With r²SCAN+rVV10, we obtain for layered hexagonal (held flat) Al0.75Sc0.25N with Zr on 6.25% of the cation sites and compensating vacancies on 2.08% of the cation sites (clamped to the wurtzite phase's (0001) plane at +2% biaxial strain, one quasi-random Al32Sc12Zr3N48 cell) (remark: not checked against measurements) a unit-cell edge length a of 3.341 angstrom and a c-axis length of 4.411 angstrom.